amorphous InGaZnO4 (cooled at 3 K/ps), O atom (bonded to 2 In and 1 Ga; 3.50 Å from the defect) at an O vacancy (charge +2; the missing O was bonded to 3 In; nearest metals In at 2.3 Å, In at 2.6 Å, In at 2.7 Å, Ga at 2.8 Å and Ga at 3.1 Å) by r²SCAN (remark: not checked against measurements; a learned potential made the glass; without the cell's charged background, about 0.2 eV higher per unit of positive charge; with the core hole its sign may differ) -> initial-state O 1s core-level shift (CLS) from the mean O binding energy in the defect-free film 0.19 eV, change in the atom's initial-state O 1s binding energy on introducing the defect 0.39 eV